## orthorhombic ordered Cs<sub>0.5</sub>Rb<sub>0.5</sub>S (Imm2)
GGA-PBEsol results
transverse speed of sound in a polycrystal: 1.242 km/s
elastic Debye temperature: 123.0 K

## tetragonal BeCu<sub>2</sub>PbSe<sub>4</sub> (I-42m)
WC results
calculated band gap: 0.00 eV

## tetragonal SrZrPd<sub>2</sub> (P4/mmm), -1.5% biaxial strain parallel to (001)
HSE06 results
calculated band gap: 0.00 eV

## trigonal VWSe<sub>3</sub>Te (P3m1)
r2SCAN+D3(BJ) results
formation energy: -0.60 eV per atom

## tetragonal Zr<sub>2</sub>AgAs<sub>4</sub> (P-4m2)
OFR2 results
density of states within about 0.2 eV of the Fermi level: 0.186 states/eV per atom

## tetragonal CsKNaLuF<sub>6</sub> (I-4)
r²SCAN results
remark: doubtful: the cell and its end members may not have kept one structure
energy of mixing from K2NaLuF6 and Cs2NaLuF6 in the I4/m structure: 11.35 meV/atom

## MnGa2S4 (I-4), -3% biaxial strain in the (001) plane
r2SCAN+rVV10 results
net magnetic moment: 0.71 μB per atom

## LiSr2O6I (R-3)
PBEsol+D3(BJ) results
volume: 11.9 Å³ per atom

## TaPt (Pmma)
r²SCAN results
volume: 16.2 Å³ per atom

## trigonal Mg<sub>2</sub>Hg<sub>2</sub>SSe<sub>3</sub> (P3m1), with the lattice vectors of Cd<sub>2</sub>Hg<sub>2</sub>SSe<sub>3</sub>
HSE06 results
calculated smallest direct gap: 0.915 eV

## orthorhombic Ca<sub>4</sub>ZnCd<sub>3</sub>Si<sub>4</sub> (Imm2)
vdW-DF-C09 results
remark: doubtful: it includes the strain energy of another functional's geometry
formation energy: -0.44 eV per atom

## MgZnTe2 (P-4m2)
PBEsol+D3 results
remark: doubtful: it includes the strain energy of another functional's geometry
energy of mixing from ZnTe and MgTe in the F-43m structure: 21.62 meV/atom